First-principles data

Q: What does HSE give for the (001) surface of TiV₃O₈ in Immm (9.8 Å thin film)?
A: The largest atomic spin magnetic moment is 1.155 μB.